Simulation summary

| formula | symmetry | case | theory | remark | γ_surf [J m⁻²] |
|---|---|---|---|---|---|
| intermetallic MgPtNiAl (110) | F-43m | 17.0 Å thick layer | HSE | doubtful: it includes the strain energy of another functional's geometry | 1.3 |
| ordered CdSe0.8Te0.2 (100) | I-4 | 4.9 Å thick layer | GAM | doubtful: it includes the strain energy of another functional's geometry | 0.5 |
| Ni4ZnO5 | C2/m | (100) surface, 4.3 Å film | HSE | not the ground state; doubtful: it includes the strain energy of another functional's geometry | 3.2 |
| CuBSSe (010) | Cc | 10.8 Å thick layer | r2SCAN+SOC | doubtful: it includes the strain energy of another functional's geometry | 0.4 |
| intermetallic V2Ru (10-10) | P-3m1 | 10.7 Å thick layer | HSE12s | doubtful: it includes the strain energy of another functional's geometry | 2.9 |
| intermetallic Nb2Rh3Zn (110) | P4/mmm | 8.1 Å thick layer | HISS | doubtful: it includes the strain energy of another functional's geometry | 2.4 |
| CaNi4Sn6 | I-42m | (001) surface, 9.4 Å film | HSE | doubtful: it includes the strain energy of another functional's geometry | 0.6 |
| ordered Cd0.8Hg0.2S0.8Te0.2 (100) | Imm2 | 8.5 Å thick layer | r²SCAN | - | 0.3 |
| Ba2CaAg2S4 (barium calcium silver sulfide) | C2/m | (010)-oriented surface, 4.0 Å thick layer | GGA-PBEsol | - | 0.5 |
| Co2PdSi2 (cobalt palladium silicide) | P4/mbm | (100)-oriented surface, 6.6 Å thick layer | r²SCAN | - | 2.1 |
| MgHgS2 | Pmc21 | (110) surface, 10.6 Å film | SevenNet-0 (machine-learned potential) | - | 0.3 |
| intermetallic Ti4FeRh (101) | P4/mmm | 8.6 Å thick layer | r2SCAN+rVV10 | doubtful: it includes the strain energy of another functional's geometry | 2.7 |